Within r2SCAN+U+rVV10, BiV3O6 (P212121) is found to have a highest magnetic moment on any atom of 1.53 μ_B, a volume magnetization μ0M of 0.00 T and a ferromagnetic stabilization energy relative to the lowest competing magnetic order of -21 meV per magnetic atom.
Within r2SCAN+U, Mo₂O₇Si₂ (#14) is found to have a highest magnetic moment on any atom of 1.76 μ_B, a volume magnetization μ0M of 0.00 T and a ferromagnetic stabilization energy relative to the lowest competing magnetic order of -4 meV per magnetic atom.
Within r2SCAN, intermetallic V₃Cr₅Ag₂ (#129) (remark: the magnetic order is undecided) is found to have a highest magnetic moment on any atom of 3.09 μ_B, a volume magnetization μ0M of 0.10 T and an unsigned degree of spin polarisation at EF of 2 %.
Within r2SCAN, Co5Pd3 (P4/nmm) (remark: the magnetic order is undecided) is found to have a highest magnetic moment on any atom of 2.28 μ_B, a volume magnetization μ0M of 1.24 T, an unsigned degree of spin polarisation at EF of 70 % and a ferromagnetic stabilization energy relative to the lowest competing magnetic order of 3 meV per magnetic atom.
Measurements on Mn3GaC (Pm-3m) find an ordered moment of 1.8 μB (cubic, for Mn, 4.2 K) and a saturation moment per atom of 0.852 μB (cubic perovskite, ferromagnetic cubic phase). Mn₃GaC (manganese gallium carbide) (#221) was studied in r2SCAN, where its highest magnetic moment on any atom equals 3.07 μ_B, its volume magnetization μ0M equals 0.00 T, its unsigned degree of spin polarisation at EF equals 0.00 % and its ferromagnetic stabilization energy relative to the lowest competing magnetic order equals -16 meV per magnetic atom.
SnIr₂O₇ (tin iridium oxide) (#14) was studied in r2SCAN+rVV10, where its highest magnetic moment on any atom equals 0.39 μ_B, its volume magnetization μ0M equals 0.00 T and its ferromagnetic stabilization energy relative to the lowest competing magnetic order equals -19 meV per magnetic atom.
Within r2SCAN, 2H-niobium(IV) selenide (remark: the magnetic order is undecided) is found to have a highest magnetic moment on any atom of 0.57 μ_B, a volume magnetization μ0M of 0.15 T, an unsigned degree of spin polarisation at EF of 60 % and a ferromagnetic stabilization energy relative to the lowest competing magnetic order of 1 meV per magnetic atom.
Within r2SCAN, Nb₂Cr₄C₃ (niobium chromium carbide) (#129) (remark: the magnetic order is undecided) is found to have a highest magnetic moment on any atom of 2.85 μ_B, a volume magnetization μ0M of 0.00 T and an unsigned degree of spin polarisation at EF of 0.00 %.